| Crystal | Space group | System | Method | Remark | Result |
|---|---|---|---|---|---|
| c-elemental silicon | - | Nᵢ-Bi_Si, charge state 0 | r²SCAN | such values missed their lab check; one k-point can split like atoms by about 0.3 eV; the frozen core may make Si's shifts 10 to 20% too large | initial-state chemical shift of the silicon 2p binding energy for one atom 4.4 Å from the centre of the defect, referenced to the perfect lattice -0.06 eV; initial-state chemical shift of the silicon 2p binding energy for one atom 4.5 Å from the centre of the defect, referenced to the perfect lattice -0.15 eV; initial-state Si 2p BE shift vs. the perfect crystal (avg. of 2 atoms, 4.7 Å from defect center) -0.23 eV; initial-state chemical shift of the silicon 2p binding energy for one atom 5.5 Å from the centre of the defect, referenced to the perfect lattice 0.02 eV |
| alpha-quartz silicon(IV) oxide | P3₂21 | Hᵢ-Ga_Si, charge state 0 | r²SCAN | such values missed their lab check | initial-state chemical shift of the silicon 2p binding energy for one atom 3.1 Å from the centre of the defect, referenced to the perfect lattice -0.46 eV; initial-state chemical shift of the oxygen 1s binding energy for one atom 3.2 Å from the centre of the defect, referenced to the perfect lattice 0.30 eV; initial-state O 1s core-level binding-energy shift relative to the perfect crystal (single atom 3.4 Å from the defect center, lower value of the 2 inequivalent sites at that distance) 0.19 eV; initial-state O 1s core-level shift (CLS, binding-energy scale) from pristine bulk for one atom in the shell 3.4 Å from the defect center, higher in value of the shell's 2 site classes 0.33 eV; initial-state chemical shift of the silicon 2p binding energy for one atom 3.4 Å from the centre of the defect, referenced to the perfect lattice -0.45 eV; initial-state chemical shift of the oxygen 1s binding energy for one atom 3.7 Å from the centre of the defect, referenced to the perfect lattice 0.13 eV |